Calculated properties

Cu3AsS4 [I-42m], Zn substituting for As, 1 in 5 | r2SCAN+SOC | average DOS within approximately ±0.4 eV of the Fermi level: 0.389 states/eV per atom
triclinic Cu2Sn2As2PSb [P1, no. 1] | DFT (r2SCAN) | D_calc: 5.690 g/cm³ | avg. NN distance r_NN: 2.389 Å | unit-cell parameter a: 5.757 Å | cell length b: 5.758 Å | unit cell dimension c: 7.070 Å | average distance d_avg from P to the 2 nearest atoms: 2.245 Å
monoclinic Ba2LaNbO6 [C2/m, no. 12], substitutional Te on the Nb site, 1 of 4 replaced | hybrid DFT (HSE06) (remark: doubtful: it includes the strain energy of another functional's geometry) | substitution energy: 7.44 eV
tetragonal CdZn2SSe2 [I-4m2, no. 119] | hybrid DFT (HSE06) | V/N: 23.8 Å³/atom